DFT results

| compound | system | method | remark | result |
|---|---|---|---|---|
| hydroxylated m-HfO2(-111) with terminal and bridging OH coverages of 2.3 and 2.3 nm⁻² | Hf atom (in Cl2Hf; bonded to 2 Cl, and to 2 O of the surface) of the adsorbed product of the step O-H* + O-HfCl3* → (O)2HfCl2* + HCl (earlier: HfCl4 binds at O-H and loses Cl as HCl), surface coverage 0.76 nm⁻² | r2SCAN ΔSCF on r2SCAN+rVV10 geometries | its lab check passed, but had no case like this; the product may have lower forms; less sure for a transition metal in a compound | Hf 4f7/2 chemical shift referenced to the substrate's own Hf 4f7/2 line 0.41 eV; Hf 4f7/2 BE shift from the substrate line (initial-state part only) 0.10 eV; Hf 4f7/2 final-state shift vs. the substrate line 0.31 eV |
| hydroxylated α-cristobalite SiO2(101) (single silanols, 4.9 OH/nm²) | Hf atom (in C6H19HfN4; bonded to 3 N, and to 2 O of the surface) of the adsorbed product of the step O-Hf(NEtMe)3* + N2H4 → O-Hf(NEtMe)2(NHNH2)* + HNEtMe (earlier: Hf(NEtMe)4 binds at O-H and loses NEtMe as HNEtMe), surface coverage 0.61 nm⁻² | r2SCAN ΔSCF on r2SCAN+rVV10 geometries | not checked against measurements; the product may have lower forms; less sure for a transition metal in a compound | Hf 4f7/2 core-level shift with respect to Hf bound to 4 N in gas-phase TEMAH 1.02 eV; initial-state part of the Hf 4f7/2 shift (relative to Hf bonded to 4 N in gaseous Hf(NEtMe)4) 1.36 eV; final-state (screening) part of the Hf 4f7/2 shift (relative to Hf bonded to 4 N in gaseous Hf(NEtMe)4) -0.34 eV |